{"formula": "In2SeS", "sg": "Pmn21", "xc": "HSE06", "energy of formation [eV/atom]": -0.6}
{"formula": "KCrSeTe", "sg": "R3m", "xc": "r²SCAN+rVV10", "remark": "doubtful: it includes the strain energy of another functional's geometry", "energy of formation [eV/atom]": -1.0}
{"formula": "YSc2ZrSb2", "sg": "I4mm", "xc": "SCAN+rVV10", "remark": "doubtful: it includes the strain energy of another functional's geometry", "energy of formation [eV/atom]": -0.8}
{"formula": "SrAlGaS4", "sg": "I222", "xc": "r²SCAN", "energy of formation [eV/atom]": -1.5}